Simulation summary

compound; system; theory; remark; result
clean α-Al2O3(0001) surface; "surface Al atom (bonded to 3 O, and to C of the adsorbate; 0.4 Å above the adsorbate-free surface's top heavy atom) beside intact adsorbed CH2, coverage = 0.73/nm2"; r2SCAN+rVV10; -; "Al-O bond length (min) 1.71 Å; largest bond length d(Al–O) 1.86 Å; bond length between surface Al and adsorbate C 1.92 Å"
4H-SiC; (V_Si–S_C) defect complex, most favourable atomic arrangement for each defect charge; HSE06; "the spin is unsure; not checked against measurements"; "V_rel (q = +1, E_F = VBM) 8.3 Å^3; relaxation volume for q = +1, E_F at the CBM 8.7 Å^3; linear strain dependence of the formation energy under in-plane biaxial tension on (001), defect charge +1, Fermi level pinned at the valence band edge -229 meV/%; strain sensitivity of the defect formation energy under [100] uniaxial tensile stress, signed minimum over orientations (q = +1, Fermi level at VBM) -116 meV/%; max ∂E_form/∂ε for [100] uniaxial stress, tension positive, maximum taken over orientations, charge state q = +1, ε_F = VBM -78 meV/%"